Calculated properties

barium actinium chromium oxide (BaAcCrO₄) in #107; r2SCAN+U; electron effective mass m* 0.56 m0
ordered TiTa₀.₅Nb₁.₅ in #2; r²SCAN; C11 212 GPa; C12 125 GPa; C13 133 GPa; C22 211 GPa; C23 127 GPa; C33 206 GPa
TiCoCuGa intermetallic in #216; r²SCAN; elastic shear modulus 74.2 GPa; E-modulus 192 GPa; Poisson's ratio (μ) 0.30; calculated density 7.73 g/cm³; bulk modulus 156 GPa; universal anisotropy 1.6
La4YMg in P4/mmm; r²SCAN; mean atoms-in-molecules (AIM) charge on La 0.16 e; mean atoms-in-molecules (AIM) charge on Y -0.03 e; mean atoms-in-molecules (AIM) charge on Mg -0.59 e